Calculated properties

Compound; Space group; Case; Method; Remark; E_form [eV per atom]
ordered HfSn₀.₅Si₀.₅O₄; P-1; superlattice with a 1 + 1 repeat; PW91; doubtful: it includes the strain energy of another functional's geometry; -2.83
ordered HfNI₀.₅Br₀.₅; -; 2D slab; r2SCAN+rVV10; doubtful: it includes the strain energy of another functional's geometry; -1.93
ordered SnS₀.₅Te₀.₅; R-3m; -; DFT (r2SCAN); -; -0.32
Sn₂NiFeTi₂; P-4m2; superlattice with a 2 + 2 repeat; DFT (PBE); -; -0.32
niobium diselenide; -; 2D slab; MACE-MPA-0 (machine-learned potential); doubtful: it includes the strain energy of another functional's geometry; -0.85
BiAlGaSb; P3m1; superlattice with a 2 + 2 repeat; PET-OMat-S (machine-learned potential); -; -0.02
ZnCd₂Pt; Pmm2; -; PET-MAD-S 1.6 (machine-learned potential); -; -0.22
NbTaSi4; F222; -; PET-OMAD-S (machine-learned potential); -; -0.62
NbTaCN; P3m1; -; DFT (LDA); doubtful: it includes the strain energy of another functional's geometry; -1.06
Fe2PdPtNi4; Pmm2; 1 + 1 superlattice; MACE-MPA-0 (machine-learned potential); -; -0.10
YLaGe₄; P6/mmm; superlattice with a 1 + 1 repeat; PET-OMat-S (machine-learned potential); -; -0.58
CrSiMo₂N₄; P-6m2; superlattice with a 1 + 1 repeat; SevenNet-0 (machine-learned potential); -; -0.33